First-principles data

Au2CuAl (Fm-3m) was studied in r2SCAN, where its magnetic moment equals 0.00 Bohr magnetons per atom.
Cs2 Cu3 F12 Hf1 (No. 166) was studied in r2SCAN, where its enthalpy of formation equals -2.77 eV per atom.
Mn2 Na1 Sb1 Te1 (No. 1) was studied in r²SCAN+rVV10, where its enthalpy of formation equals -0.51 eV per atom.
Within HSE06, Ca2 Ga1 Li1 (No. 225) is found to have a calculated band gap of 0.00 eV.
Within r2SCAN, Ca3 In2 Ni9 Zn4 (No. 65) is found to have a cell volume per atom of 15.6 Å³ per atom.
C3 Ta3 W1 (No. 166) was studied in r2SCAN, where its density equals 15.06 g cm⁻³, its decomposition energy (negative if stable) equals 52 meV atom⁻¹, its cohesive energy equals 8.35 eV per atom and its total density of states (TDOS) at EF equals 0.27 per eV per atom.
Mn2NiCu2 (C2/m) was studied in r2SCAN, where its enthalpy of formation equals -0.11 eV per atom.
Ca1 F3 Mn1 (No. 221) was studied in r²SCAN+U, where its cell volume per atom equals 17.2 Å³ per atom.
Within HSE06, C2 Li2 Mg1 O6 (No. 2) is found to have a calculated band gap of 7.27 eV.
C2 Li1 Nb1 Sc2 (No. 194) was studied in r2SCAN, where its G equals 36 GPa and its tensile modulus equals 92 GPa.
Cr2 O6 Tc1 Zn1 (No. 146) was studied in r²SCAN+U, where its calculated band gap equals 1.66 eV.
Experiment gives Cu1 F2 (P21/c) a formation enthalpy of -542.7 kJ/mol (298 K). Cu1 F2 (No. 29) was studied in r²SCAN+rVV10, where its enthalpy of formation equals -1.83 eV per atom.
Within r2SCAN, Lu1 O6 Ta1 Th1 (No. 2) is found to have an enthalpy of formation of -3.71 eV per atom.
As3 H1 Si5 (No. 12) (gap: G0W0, wavelength: 589, thickness: 500) was studied in r²SCAN+rVV10, where its calculated Kane energy at the minimum direct band gap equals 0.21 eV.
Within r²SCAN+U, Cl5 Cs3 Ni1 (No. 63) is found to have a density of 3.68 g cm⁻³ and a decomposition energy (negative if stable) of 49 meV atom⁻¹.
Fe1 Li1 O4 V1 (No. 63) was studied in r²SCAN+U, where its enthalpy of formation equals -2.21 eV per atom.
Within r2SCAN, Mg1 Sm1 Sn2 (No. 123) is found to have a density of 6.76 g cm⁻³, a decomposition energy (negative if stable) of 36 meV atom⁻¹ and a total density of states (TDOS) at EF of 0.45 per eV per atom.
Within r2SCAN, BaSrTi2O6 (P4mm) is found to have a cell volume per atom of 12.4 Å³ per atom.
Within r²SCAN+rVV10, As3 S5 Sb1 Te1 (No. 4) is found to have a cell volume per atom of 25.8 Å³ per atom.
antiperovskite Ca3GeN was studied in r2SCAN, where its density equals 3.12 g cm⁻³, its decomposition energy (negative if stable) equals -21 meV atom⁻¹, its cohesive energy equals 3.85 eV per atom and its total density of states (TDOS) at EF equals 0.59 per eV per atom.
Within r²SCAN+U, Mn3 O5 (No. 63) is found to have a largest atomic magnetic moment of 3.28 Bohr magnetons, a saturation magnetic polarisation Js of 1.45 T, an unsigned degree of spin polarisation at EF of 100 % and an energy of the lowest non-ferromagnetic order relative to the ferromagnetic state of 36.4 meV per magnetic atom.
YMnPd2 (Fm-3m) was studied in r2SCAN, where its largest atomic magnetic moment equals 4.35 Bohr magnetons, its saturation magnetic polarisation Js equals 0.73 T, its unsigned degree of spin polarisation at EF equals 7 % and its energy of the lowest non-ferromagnetic order relative to the ferromagnetic state equals 20.1 meV per magnetic atom.
Within r2SCAN, Mn4 P2 Zr1 (No. 65) is found to have a magnetic moment of 0.00 Bohr magnetons per atom.
Within r²SCAN linear response, Co2 Fe1 Mn1 (No. 225) (transition: Curie) is found to have a linear-response mean-field estimate of the Curie point of 2263 K, a paramagnetic Curie temperature θp from linear-response theory of 1954 K, a magnon bandwidth from linear-response theory of 1099 meV and a spin stiffness D from linear-response theory of 568 meV Å².